First-principles data

Cd<sub>2</sub>Pt (space group Cmcm) (on the lattice of PtAg2) was studied in HSE06, where its calculated band gap equals 0.00 eV.
ordered Rb<sub>0.5</sub>K<sub>0.5</sub>ZnSb (space group P-3m1) was studied in TASK, where its mean electron mass equals 0.10 m_e.
PbGaHf<sub>4</sub> (space group I422) was studied in PBEsol, where its elastic constant C33 equals 230.8 GPa, its elastic constant C44 equals 81.92 GPa, its Poisson's ratio (Hill average) equals 0.264, its longitudinal speed of sound in a polycrystal equals 4.025 km/s, its transverse speed of sound in a polycrystal equals 2.279 km/s and its elastic Debye temperature equals 274.2 K.
SrAg2S2 (space group P-3m1) was studied in PBEsol, where its lowest optical phonon at the zone centre (negative if imaginary) equals 64.96 cm⁻¹.
Within HSE06, PdIrO<sub>4</sub> (space group Cmmm) (+0.75% biaxial strain in the (001) plane) (remark: without LO-TO splitting) is found to have a top optical phonon of 741 cm-1.
Within HSE06, Al<sub>3</sub>In<sub>4</sub>N<sub>6</sub>As (space group R3m) is found to have a volume of 14.8 Å³/atom.
LiHfSc<sub>2</sub> (space group P4/mmm) was studied in HSE06, where its elastic Debye temperature equals 234.5 K.
Within r²SCAN, AuRbCsCl (space group R3m) is found to have a static permittivity of 5.7.